{"compound": "InGaS2", "space_group": "P21/m", "method": "GGA-PBEsol", "volume per atom [A^3/atom]": 27}
{"compound": "BaMnP", "space_group": "P4/nmm", "method": "GGA-PBEsol", "bulk elastic modulus [GPa]": 36}